Computed values

Within DFT-LDA, YMn2GeSi (I4mm, no. 107) is found to have a density of electronic states g(E) within roughly 0.2 eV on either side of the Fermi level of 0.580 states/eV per atom, a spin polarization around the Fermi energy of -2.05 % and a largest single-site spin moment (m_max) of 1.711 Bohr magnetons.